Calculated properties

When monoclinic BaAg2SiS3Se [Cm] is calculated with r2SCAN, the enthalpy of formation is -1.05 eV per atom.
When trigonal Sc3N2 [P-3m1] (+1.5% biaxial strain in the (0001) plane) is calculated with PET-OMat-S (machine-learned potential), the lowest optical phonon frequency at Γ (imaginary shown as negative) is 140.0 cm^-1.
We ran HSE06 on monoclinic ordered Sn0.375Si0.125Ge0.5 [Cm] (at 1.5 GPa) and found that its V/N is 26.3 Å³ per atom.
When BaCaAg2Sn2 [C2] is calculated with MS2, the density of states within about 0.4 eV of the Fermi energy is 0.344 states/eV per atom.
We ran rev-vdW-DF2 on Mo3Ni2 [C2/m] (remark: doubtful: it includes the strain energy of another functional's geometry) and found that its enthalpy of formation is -0.03 eV per atom.
We ran PBEsol on tetragonal OsGaTl [I4mm] (remark: without LO-TO splitting) and found that its ω_max(Γ) is 210 cm^-1.
When In2GaAlO6 [P-6m2] (+1.6% biaxial strain in the (0001) plane) is calculated with PET-OMAD-S (machine-learned potential), the elastic strain energy is 5.392 meV per atom and the average in-plane stress (σ_xx + σ_yy)/2 (tensile > 0) is 4.647 GPa.
We ran HSEsol on rhombohedral Ca2PI [R-3m] and found that its computed band-gap energy is 2.26 eV.
When orthorhombic Cs3TaSe2Po2 [Fmm2] is calculated with PBEsol (remark: doubtful), the lattice parameter a is 11.76 Å and the length of lattice vector b is 13.27 Å.
We ran r2SCAN on Al2In2PAs3 [C2/m] (+3.6% biaxial strain in the (001) plane) (remark: without LO-TO splitting) and found that its ω_max(Γ) is 236 cm^-1.
When monoclinic CaLaZnTaO6 [Cm] is calculated with PBEsol (remark: doubtful), the directional harmonic mean hole mass ⟨1/m_h*⟩⁻¹ is 0.707 m₀.
When ZnCd3At8 [P-3m1] is calculated with rVV10, the V/N is 38.5 Å³ per atom.